Simulation summary

Task: estimate the transition-state theory on optB88-vdW//r2SCAN+rVV10 result for the reaction O-H* + MoCl5 → O-MoCl4* + HCl at a full inhibitor layer of benzoic acid (bound by PhCOOH + OH* → C7H5O2* + H2O; 4.5 per nm²), less one molecule per cell, on a-Al2O3 (7.2 OH/nm²) (1.11 nm² surface unit cell, gas-phase pressure of 10 Pa) (remark: not checked against measurements; an unconfirmed saddle; one patch of a glass that a learned potential made; other bonds change too; the slab has a lower form; with estimated vibrations).
Answer: log10 of the net rate per site in s⁻¹, ignoring competing reactions (250 °C) 1.1, log10 of the net rate per site in s⁻¹, ignoring competing reactions (400 °C) 0.5 and log10 of the net rate per site in s⁻¹, ignoring competing reactions (550 °C) 0.2

Task: estimate the ωB97M-V//r2SCAN+rVV10 result for the reaction O-[C3H9Si]* + Ir(MeCp)(chd) → O-Ir(chd)* + [C3H9Si]MeCp (Ir(MeCp)(chd) = (1,3-cyclohexadiene)(methylcyclopentadienyl)iridium) at a full inhibitor layer of (dimethylamino)trimethylsilane (bound by SiMe3(NMe2) + H* → SiC3H9* + C2H7N; 2.8 per nm²), less one molecule per cell, on a-SiO2 (4.1 OH/nm²) (A = 1.45 nm² per cell) (remark: not checked against measurements; from a constrained structure, not a true saddle; one patch of a glass that a learned potential made; the slab has a lower form).
Answer: transition-state energy (relative to the separated reactants) 2.71 eV and activation barrier (from the adsorbed state) 3.52 eV

Q: What does transition-state theory on optB88-vdW//r2SCAN+rVV10 give for the reaction [C5H7O2]* + Ru(tmm)(CO)3 → [C5H7O2]Ru(tmm)(CO)2* + CO (Ru(tmm)(CO)3 = tricarbonyl(trimethylenemethane)ruthenium) at a full inhibitor layer of acetylacetone (enol) (bound by Hacac → C5H7O2* + ½ H2; 2.7 per nm²) on clean Cu(111) (1.48 nm² surface unit cell, gas-phase pressure of 10 Pa) (remark: not checked against measurements; from a constrained structure, not a true saddle; with estimated vibrations)?
A: The log10 of the rate constant of the reaction from the adsorbed state in s⁻¹ (250 °C) is -6.0.

Task: estimate the transition-state theory on r2SCAN+rVV10 result for the reaction [C4H9S]* + Si(OH)(OtBu)3 → OH* + [C4H9S]Si(OtBu)3 (Si(OH)(OtBu)3 = tris(tert-butoxy)(hydroxy)silane) at a full inhibitor layer of butanethiol (bound by BuSH → C4H9S* + ½ H2; 5.7 per nm²) on clean Ru(0001) (1.57 nm² surface unit cell, gas-phase pressure of 10 Pa) (remark: not checked against measurements; a surface atom is drawn up, over an unknown barrier; an inhibitor lifts off the surface, over an unknown barrier; from a constrained structure, not a true saddle; its electronic state is in doubt; the final products' energy is unknown; with estimated vibrations).
Answer: log10 of the net rate per site in s⁻¹, ignoring competing reactions (150 °C) -92.0, log10 of the net rate per site in s⁻¹, ignoring competing reactions (250 °C) -74.8 and log10 of the net rate per site in s⁻¹, ignoring competing reactions (350 °C) -63.2